Calculated properties

HISS gives a (10-10) surface slab of Y2Pt4InAl (about 8 Å thick) a density of states within about 0.2 eV of the Fermi energy of 0.380 states/eV per atom. HSE06 gives BaSr3Ca4Bi4S2 (space group Amm2) a heat of formation of -1.42 eV per atom. r2SCAN gives a (11-20)-oriented surface of GdCuGe (space group P63/mmc, #194) (6.3 Å film) a density of states within about 0.2 eV of the Fermi energy of 0.641 states/eV per atom, a near-E_F spin polarization of -2.29 % and a maximum atom-resolved spin moment of 7.222 μ_B. PET-OMat-S (machine-learned potential) gives Ti2VC (space group P63/mmc, #194) a minimum optical phonon frequency ω_min at the Γ point (imaginary modes negative) of 57.17 cm-1.